Simulation summary

Compound, Space group, System, Method, Remark, Result
LaScAs2Te2, Pmn21, -, MACE-MPA-0 (machine-learned potential), -, bulk modulus 57 GPa
MnSnSe4, P2/m, "isolated sheet, 3 layers", TASK, -, density of states within about 0.2 eV of the Fermi level 0.136 states/eV per atom; spin polarisation near the Fermi level 89.62 %; largest spin moment on one atom 3.751 μB
Sr2MgZn(110), Fm-3m, 8.4 Å film, SevenNet-0 (machine-learned potential), -, surface energy 0.3 J/m2
CaCoOS, Cmc21, "neutral Co interstitial, 32-atom cell", r2SCAN, -, net spin moment of the cell 3 μB; largest spin moment on one atom 2.266 μB
MgCdHg2Te4, R3m, "Zn substituting for Cd, 1 in 4", MACE-MPA-0 (machine-learned potential), -, substitution energy 0.1 eV
2H-NbTe2, P63/mmc, "sheet, 3 layers", rev-vdW-DF2, -, cleavage energy 0.5 J/m2
ScFeSi(100), P4/nmm, 9.7 Å film, PBEsol+DMFT, -, largest lasting moment of a d shell in the paramagnet 0.760 μB; largest instantaneous moment of a d shell 1.824 μB; mass enhancement of the quasiparticles 1.432
Sr2PrSbO6, P21/c, -, r2SCAN, -, largest spin moment on one atom 1.840 μB
LaYIn6, P4/mmm, "zinc-for-indium substitution (next to 8 In, 2 La and 2 Y), 1 in 24", LDA, doubtful: it includes the strain energy of another functional's geometry, substitution energy 0.5 eV
ScPdIn2(110), C2/m, 9.0 Å film, PBEsol, -, surface energy 1.1 J/m2
Ir4Cu3O12, Im-3, "tin-for-copper substitution, 1 in 6", r2SCAN, -, lattice constant a 7.414 Å; mean distance from the doped site to its 4 nearest neighbours 2.015 Å; change in volume per atom 2.181 %
Mg4Ag5Zn, -, "thin film exposing the (110) face, about 9 Å thick, with Cd for the outermost Mg", HSE06, -, work function 4.4 eV
yttrium tantalate(110), I4_1md, 9.8 Å film, r2SCAN, -, electron affinity 3.1 eV
Zr2WGe2(100), P4/mbm, 6.8 Å film, r2SCAN, -, mean distance to the nearest neighbour 2.689 Å; distance between the film's outermost nuclei 5.660 Å; shortest distance between two atoms 2.644 Å
CsSrF3, P4/mbm, "neutral Cs-on-Sr antisite, 40-atom cell, from the pure elements", BLYP, doubtful: it includes the strain energy of another functional's geometry, formation energy 7.6 eV
TiB, Pnma, "Ga substituting for B, 12.5% Ga", r2SCAN, -, density of states within about 0.4 eV of the Fermi level 0.480 states/eV per atom
L12 Pt3Sn, Pm-3m, "Be substituting for Pt, 4.17% Be", PBEsol, -, density of states within about 0.4 eV of the Fermi level 0.327 states/eV per atom
Cs2TlMnCl6, Fm-3m, "neutral thallium-on-cesium antisite defect, 40-atom cell, from the pure elements", r2SCAN+rVV10, -, formation energy 2.8 eV
RbIn5S8, C2/m, "bromine-for-sulfur substitution (site 4 of 4), 1 in 16", HSE06, -, calculated widest gap near the Fermi level 2.136 eV; calculated gap between filled and empty levels 0.000 eV
ZrS2, R-3m, -, SevenNet-l3i5+D3(BJ) (machine-learned potential), -, volume 22 Å³/atom
LaMn2Al2C, P4/mmm, -, PBEsol+DMFT, -, largest lasting moment of a d shell in the paramagnet 1.104 μB; largest instantaneous moment of a d shell 2.202 μB
Y8BTe4Se3, R-3m, -, LDA, -, density of states within about 0.4 eV of the Fermi level 0.370 states/eV per atom
HfZr3Sb2P2, P3m1, "bromine-for-phosphorus substitution (next to 3 Hf and 3 Zr), 1 in 8", r2SCAN, -, substitution energy 2.8 eV
CuCNS, P63mc, "W substituting for Cu, 1 in 8", TASK, -, calculated gap between filled and empty levels 0.594 eV
MgNb2Rh3(110), P4/mmm, 4.1 Å film, HISS, -, work function 4.1 eV
Rb2KAg3Sb2, R-3m, "sodium-for-potassium substitution, 1 in 4", r2SCAN, -, substitution energy 0.7 eV
Hf2Fe3Sn(10-10), P6_3/mmc, 8.8 Å film, PBEsol, -, density of states within about 0.2 eV of the Fermi level 0.847 states/eV per atom; spin polarisation near the Fermi level -21.45 %; largest spin moment on one atom 2.340 μB
CsRb3Au4O4, Imm2, -, PBEsol, -, bulk modulus 28 GPa
In2STe2, Cm, -, HSE06, -, lattice constant a 7.551 Å; lattice constant b 12.75 Å; lattice constant c 4.397 Å
Sc4Al3N7, Cm, -, HSE06, -, calculated widest gap near the Fermi level 1.644 eV; calculated gap between filled and empty levels 1.644 eV
Y5AuCu4(101), P4/mmm, 10.2 Å film, HSEsol, -, calculated band gap 0.0 eV
Ba2AuP, R-3m, "neutral hydrogen at an interstitial site, 28-atom cell, from the pure elements", r2SCAN, doubtful, formation energy -0.1 eV